{"compound": "bare Rh(111) following fluorine adsorption, 12.1 × 10¹⁴ cm⁻² F added", "system": "reaction F(g) → F(surface), 0.75 nm^2 surface supercell", "method": "RPBE//r²SCAN+rVV10", "remark": "r2SCAN+rVV10 missed its lab check; a rebuilt layer, which a real surface needn't reach; r2SCAN+rVV10's magnetism here may be an artefact", "coverage-averaged reaction energy, 0 → this coverage [eV]": -2.93}